First-principles data

Task: estimate the PET-OMAD-S (machine-learned potential) result for Al6P5As [Cm] (remark: without LO-TO splitting).
Answer: ω_max(Γ) 438 1/cm